Simulation summary

r2SCAN run on tetragonal CaNiGeN (P4/nmm) finished: absorption of a small sphere in water (400 to 700 nm) = 19 μm²/μm³, absorption of a small sphere in water (700 to 1350 nm) = 8.4 μm²/μm³